1. monoclinic MoNbSe4 in Cm, no. 8: rVV10 average DOS within approximately ±0.2 eV of the Fermi level 0.600 states/eV per atom
2. B11 AgZr: r²SCAN average DOS within approximately ±0.2 eV of the Fermi level 0.543 states/eV per atom, mean carrier speed at the Fermi energy 4.847 10⁵ m/s
3. hexagonal MoTaS2Se2 in P-6m2, no. 187, -3% equibiaxial strain in (0001): r2SCAN+rVV10 average DOS within approximately ±0.2 eV of the Fermi level 0.543 states/eV per atom
4. hexagonal ReSTe in P6_3mc, no. 186: GGA-PBE average DOS within approximately ±0.2 eV of the Fermi level 0.782 states/eV per atom
5. orthorhombic NiAgF4 in Cmmm, no. 65: PBE+U (remark: doubtful) average DOS within approximately ±0.2 eV of the Fermi level 0.433 states/eV per atom, spin polarization near the Fermi level 97.62 %
6. orthorhombic WNbMoTaN4 in Pmm2, no. 25, shear strain of +3% between the [100] and [010] directions: GGA-PBE average DOS within approximately ±0.2 eV of the Fermi level 0.403 states/eV per atom, energy difference ΔE with respect to the unstrained lattice 4.879 meV atom⁻¹, shear stress component 4.962 GPa
7. tetragonal ZnPtY in I4mm, no. 107, shear strain of +0.75% between the [001] and [100] directions: GGA-PBEsol average DOS within approximately ±0.2 eV of the Fermi level 0.447 states/eV per atom, mean carrier speed at the Fermi energy 5.203 10⁵ m/s, energy difference ΔE with respect to the unstrained lattice 0.092 meV atom⁻¹, shear stress component 0.232 GPa
8. tetragonal HgCa2H6 in I4/mmm, no. 139: GGA-PBEsol average DOS within approximately ±0.2 eV of the Fermi level 0.077 states/eV per atom
9. hexagonal WNbS2Se2 in P-6m2, no. 187, ε_biax = +2% in the (0001) plane, all other strains zero: r2SCAN+rVV10 average DOS within approximately ±0.2 eV of the Fermi level 0.499 states/eV per atom
10. hexagonal MoTaS4 in P-6m2, no. 187: DFT-LDA average DOS within approximately ±0.2 eV of the Fermi level 0.397 states/eV per atom
11. CsCl-type CoAl: GGA-PBEsol average DOS within approximately ±0.2 eV of the Fermi level 0.466 states/eV per atom, G_VRH 118.9 GPa, Hill-averaged Young's modulus 296.3 GPa, C11 303.9 GPa, C12 139.6 GPa, C44 152.4 GPa [lab value: Young's modulus = 294 GPa (B2)]
12. hexagonal Sn3Cu in P6_3/mmc, no. 194, lattice fixed to that of CuIn3: r2SCAN+D3(BJ) (remark: doubtful) average DOS within approximately ±0.2 eV of the Fermi level 0.499 states/eV per atom
13. hexagonal ReNbS2Se2 in P-6m2, no. 187, -2% uniaxial strain parallel to [1-100]: rev-vdW-DF2 average DOS within approximately ±0.2 eV of the Fermi level 0.758 states/eV per atom, energy difference ΔE with respect to the unstrained lattice 2.845 meV atom⁻¹, applied uniaxial stress (σ > 0 for tension) -1.994 GPa
14. TaWS2Se2, sheet, -0.8% uniaxial strain in its plane, at right angles to a shortest lattice vector: PBE+SOC average DOS within approximately ±0.2 eV of the Fermi level 0.471 states/eV per atom
15. cubic NiTa in Pm-3m, no. 221, lattice fixed to that of TaRu: DFT-LDA average DOS within approximately ±0.2 eV of the Fermi level 1.441 states/eV per atom, mean carrier speed at the Fermi energy 3.159 10⁵ m/s, maximum local spin moment 0.000 Bohr magnetons
16. HfTa2N3 in P-3m1: GGA-PBE average DOS within approximately ±0.2 eV of the Fermi level 0.368 states/eV per atom